Crystal & Theory & Remark & log10 of the desorption rate constant in s⁻¹ at 200 °C & log10 of the desorption rate constant in s⁻¹ at 300 °C & log10 of the desorption rate constant in s⁻¹ at 400 °C \\
\hline
atomic F adsorbed on Al-terminated D023-ZrAl3(110) & detailed balance with unit sticking on RPBE//rev-vdW-DF2 & the same calculation in rev-vdW-DF2 missed its lab check on binding energies & -41.2 & -31.5 & -24.6 \\
AlCl3 adsorbed on Al/Cu-terminated η2-CuAl(001) (axes b < c < a) & detailed balance with unit sticking on rev-vdW-DF2 & this method missed its lab check on binding energies & -6.3 & -2.4 & 0.3 \\